Simulation summary

CH3CH2I* → C2H5* + I* over Mo(110) carrying 1.1 PhMe/nm², cell cross-section 1.75 nm^2 by optB88-vdW//rev-vdW-DF2 (remark: the same calculation in rev-vdW-DF2 missed its lab check on clean surfaces' barriers; the clean surface's cell may differ in width; further bonds break past the saddle) => change in apparent activation energy relative to the clean surface, both measured from the gas phase -0.06 eV
gaseous SO, name: sulfur monoxide by binary-encounter-Bethe (BEB) theory on Hartree-Fock orbitals with an ωB97M-V threshold (remark: this method missed its lab check) => peak electron-impact total ionization cross section (TICS) 4.42 Å²